Calculated properties

Calculations on Ag2LaPtGa (I4mm, no. 107) with r2SCAN yield a formation energy of -0.60 eV/atom.
With r2SCAN-L, we obtain for LiSrRhF6 (P312, no. 149) a formation energy of -2.83 eV/atom.
Calculations on FeB-type TiSi (Pnma, no. 62) (-1% biaxial strain in the (001) plane) with MACE-MPA-0 (machine-learned potential) yield an energy relative to the unstrained cell of 2.853 meV/atom and a mean in-plane stress, positive in tension of -3.141 GPa.
With rVV10, we obtain for Si2S3O (C2) (remark: doubtful: it includes the strain energy of another functional's geometry) an energy of mixing from SiS2 and SiO2 in the I-42d structure of 68.05 meV/atom.
Calculations on HgZn2Se3 (Imm2, no. 44) with PET-OMAD-S+D3(BJ) (machine-learned potential) (remark: without LO-TO splitting) yield a highest zone-center phonon frequency of 236 cm-1.
With r2SCAN, we obtain for ordered ZnIn0.5Ga1.5O4 (R-3m, no. 166) a mean electron effective mass of 0.25 m_e.
Calculations on LaPtSbO6 (P312) (-1.6% biaxial strain in the (0001) plane) with HSE12 yield a theoretical band gap of 4.79 eV.
Calculations on SrMg2Ti2O7 (Imm2, no. 44) with HSE06 yield a theoretical band gap of 3.87 eV.